compound  symmetry  case  method  result
TaNi  #129  (001) in-plane biaxial strain of +0.75%  PBEsol+DMFT  largest paramagnetic-state d-shell local moment at long times 0.039 Bohr magnetons; largest instantaneous d-shell moment m_inst 1.042 Bohr magnetons; quasiparticle mass enhancement 1.108
Hf2TiVN  #123  -  PBEsol+DMFT  largest paramagnetic-state d-shell local moment at long times 1.129 Bohr magnetons; largest instantaneous d-shell moment m_inst 2.238 Bohr magnetons; quasiparticle mass enhancement 1.706
B2 FeSi  -  -  PBEsol+DMFT  largest paramagnetic-state d-shell local moment at long times 0.117 Bohr magnetons; largest instantaneous d-shell moment m_inst 1.552 Bohr magnetons; quasiparticle mass enhancement 1.295
NiCoO2  #166  -  PBEsol+DMFT  largest paramagnetic-state d-shell local moment at long times 0.522 Bohr magnetons; largest instantaneous d-shell moment m_inst 1.091 Bohr magnetons; quasiparticle mass enhancement 2.850
TiTaSi4  F222  -  PBEsol+DMFT  largest paramagnetic-state d-shell local moment at long times 0.043 Bohr magnetons; largest instantaneous d-shell moment m_inst 1.626 Bohr magnetons; quasiparticle mass enhancement 1.046
TiRh3  #166  -  PBEsol+DMFT  largest paramagnetic-state d-shell local moment at long times 0.066 Bohr magnetons; largest instantaneous d-shell moment m_inst 1.556 Bohr magnetons; quasiparticle mass enhancement 1.143
Li3RhO4  #65  (010) in-plane biaxial strain of +2%  PBEsol+DMFT  largest paramagnetic-state d-shell local moment at long times 1.163 Bohr magnetons; largest instantaneous d-shell moment m_inst 1.732 Bohr magnetons
NbNi2  #12  -  PBEsol+DMFT  largest paramagnetic-state d-shell local moment at long times 0.115 Bohr magnetons; largest instantaneous d-shell moment m_inst 1.746 Bohr magnetons; quasiparticle mass enhancement 1.297
GdCo3Pt2  P6/mmm  -  PBEsol+DMFT  largest paramagnetic-state d-shell local moment at long times 1.066 Bohr magnetons; largest instantaneous d-shell moment m_inst 1.702 Bohr magnetons; quasiparticle mass enhancement 2.839
AlVO4  #63  -  PBEsol+DMFT  largest paramagnetic-state d-shell local moment at long times 0.014 Bohr magnetons; largest instantaneous d-shell moment m_inst 1.474 Bohr magnetons
TaRu5Si4  #123  P = 8 GPa  PBEsol+DMFT  largest paramagnetic-state d-shell local moment at long times 0.041 Bohr magnetons; largest instantaneous d-shell moment m_inst 1.432 Bohr magnetons; quasiparticle mass enhancement 1.058
MgVI4  R-3m  +3.6% uniaxial strain along [11-20]  PBEsol+DMFT  largest paramagnetic-state d-shell local moment at long times 3.026 Bohr magnetons; largest instantaneous d-shell moment m_inst 3.113 Bohr magnetons
MoIr  Cmmm  -  PBEsol+DMFT  largest paramagnetic-state d-shell local moment at long times 0.100 Bohr magnetons; largest instantaneous d-shell moment m_inst 1.762 Bohr magnetons; quasiparticle mass enhancement 1.075
Ni3Sn  #139  -  PBEsol+DMFT  largest paramagnetic-state d-shell local moment at long times 0.136 Bohr magnetons; largest instantaneous d-shell moment m_inst 0.982 Bohr magnetons; quasiparticle mass enhancement 1.524
Cs2VMnF6  #225  constrained to the Rb2VMnF6 lattice  PBEsol+DMFT  largest paramagnetic-state d-shell local moment at long times 4.920 Bohr magnetons; largest instantaneous d-shell moment m_inst 4.928 Bohr magnetons
MnRh2  #12  constrained to the MnPd2 lattice  PBEsol+DMFT  largest paramagnetic-state d-shell local moment at long times 3.839 Bohr magnetons; largest instantaneous d-shell moment m_inst 3.972 Bohr magnetons
ordered Fe2Sb0.5As0.5  #74  -  PBEsol+DMFT  largest paramagnetic-state d-shell local moment at long times 2.146 Bohr magnetons; largest instantaneous d-shell moment m_inst 2.510 Bohr magnetons
CaMnC2O6  #148  -  PBEsol+DMFT  largest paramagnetic-state d-shell local moment at long times 4.864 Bohr magnetons; largest instantaneous d-shell moment m_inst 4.878 Bohr magnetons
Ti2SiC MAX phase  -  -  PBEsol+DMFT  largest paramagnetic-state d-shell local moment at long times 0.069 Bohr magnetons; largest instantaneous d-shell moment m_inst 1.561 Bohr magnetons; quasiparticle mass enhancement 1.098
Fe8SbAs2P  Imm2  -  PBEsol+DMFT  largest paramagnetic-state d-shell local moment at long times 1.851 Bohr magnetons; largest instantaneous d-shell moment m_inst 2.381 Bohr magnetons; quasiparticle mass enhancement 2.883
FeRhNi4  #38  -  PBEsol+DMFT  largest paramagnetic-state d-shell local moment at long times 2.576 Bohr magnetons; largest instantaneous d-shell moment m_inst 2.800 Bohr magnetons
NbAl2  P6/mmm  -  PBEsol+DMFT  largest paramagnetic-state d-shell local moment at long times 0.182 Bohr magnetons; largest instantaneous d-shell moment m_inst 1.766 Bohr magnetons; quasiparticle mass enhancement 1.133
W3Nb  Ama2  -  PBEsol+DMFT  largest paramagnetic-state d-shell local moment at long times 0.076 Bohr magnetons; largest instantaneous d-shell moment m_inst 1.703 Bohr magnetons; quasiparticle mass enhancement 1.020
MoO2I2  #15  P = 4 GPa  PBEsol+DMFT  largest paramagnetic-state d-shell local moment at long times 0.035 Bohr magnetons; largest instantaneous d-shell moment m_inst 1.637 Bohr magnetons; quasiparticle mass enhancement 1.030
PtTiTe3S  #156  -  PBEsol+DMFT  largest paramagnetic-state d-shell local moment at long times 0.341 Bohr magnetons; largest instantaneous d-shell moment m_inst 1.506 Bohr magnetons; quasiparticle mass enhancement 1.271
Zr3RhPd2Al3  #189  -  PBEsol+DMFT  largest paramagnetic-state d-shell local moment at long times 0.036 Bohr magnetons; largest instantaneous d-shell moment m_inst 1.137 Bohr magnetons; quasiparticle mass enhancement 1.011
Nb6AlSn  #200  -  PBEsol+DMFT  largest paramagnetic-state d-shell local moment at long times 0.163 Bohr magnetons; largest instantaneous d-shell moment m_inst 1.744 Bohr magnetons; quasiparticle mass enhancement 1.131
ordered Hf0.5Ti0.5N  #59  -  PBEsol+DMFT  largest paramagnetic-state d-shell local moment at long times 0.124 Bohr magnetons; largest instantaneous d-shell moment m_inst 1.456 Bohr magnetons; quasiparticle mass enhancement 1.163
NiCuAl  #44  -  PBEsol+DMFT  largest paramagnetic-state d-shell local moment at long times 0.066 Bohr magnetons; largest instantaneous d-shell moment m_inst 0.941 Bohr magnetons; quasiparticle mass enhancement 1.210
V4MoAl  #123  -  PBEsol+DMFT  largest paramagnetic-state d-shell local moment at long times 0.304 Bohr magnetons; largest instantaneous d-shell moment m_inst 1.954 Bohr magnetons; quasiparticle mass enhancement 1.268
Ti3InN  Pm-3m  -  PBEsol+DMFT  largest paramagnetic-state d-shell local moment at long times 0.258 Bohr magnetons; largest instantaneous d-shell moment m_inst 1.622 Bohr magnetons; quasiparticle mass enhancement 1.339
L12 TiNi3  #221  -  PBEsol+DMFT  largest paramagnetic-state d-shell local moment at long times 0.096 Bohr magnetons; largest instantaneous d-shell moment m_inst 1.611 Bohr magnetons; quasiparticle mass enhancement 1.191